Computed values

formula & case & functional & remark & result \\
\hline
decomposition of adsorbed CCHCHCHC(C)CC to adsorbed CCHCHCHCC and adsorbed C2 on the Mo(321) surface & - & harmonic transition-state theory on rev-vdW-DF2 & this method missed its lab check on barriers & log10 of the forward rate constant in s⁻¹ (200 °C) 9.9; log10 of the forward rate constant in s⁻¹ (300 °C) 10.5; log10 of the forward rate constant in s⁻¹ (400 °C) 10.9; log10 of the backward rate constant in s⁻¹ (300 °C, per site at unit coverages) 3.0 \\
decomposition of adsorbed CCHCHCC to adsorbed CHCC and adsorbed CHC on the Ru(10-15) surface & - & harmonic transition-state theory on RPBE//rev-vdW-DF2 & - & log10 of the forward rate constant in s⁻¹ (200 °C) 2.8; log10 of the forward rate constant in s⁻¹ (300 °C) 4.6; log10 of the forward rate constant in s⁻¹ (400 °C) 5.9; log10 of the backward rate constant in s⁻¹ (300 °C, per site at unit coverages) 2.3 \\
loss of one H atom from adsorbed HCOOH to the Rh(211) surface, leaving COOH* and H* & - & harmonic transition-state theory on optB88-vdW//rev-vdW-DF2 & the same calculation in rev-vdW-DF2 missed its lab check on barriers & log10 of the forward rate constant in s⁻¹ (200 °C) 10.8; log10 of the forward rate constant in s⁻¹ (300 °C) 11.0; log10 of the forward rate constant in s⁻¹ (400 °C) 11.2; log10 of the backward rate constant in s⁻¹ (300 °C, per site at unit coverages) 6.2; log10 of the reaction probability per collision from the gas (300 °C) 0.0 \\
the reaction CH3C(O)2CHC(CH3)O* → acac* + O* on Ir(111) & acac: acetylacetonate & harmonic transition-state theory on RPBE//rev-vdW-DF2 & - & log10 of the forward rate constant in s⁻¹ (200 °C) 1.6; log10 of the forward rate constant in s⁻¹ (300 °C) 3.6; log10 of the forward rate constant in s⁻¹ (400 °C) 4.9; log10 of the backward rate constant in s⁻¹ (300 °C, per site at unit coverages) 2.4 \\